Simulation summary

Within HSE06 on r2SCAN geometries, an In atom (bonded to 5 O; 3.81 Å from the defect) at an O vacancy holding one H (charge -1; as H on metal; the missing O was bonded to 1 In, 1 Ga and 1 Zn; nearest metals In at 1.5 Å, Ga at 1.6 Å, Ga at 2.6 Å, Ga at 3.5 Å and Ga at 3.6 Å) in amorphous-phase InGaZnO4 (remark: such values missed their lab check, which had only other elements; a learned potential made the glass; the structure isn't a minimum in HSE06; metals trap two of the electrons, and in HSE06 such forms are almost never as stable as charge +1) is found to have a ¹¹⁵In C_Q of 288 MHz.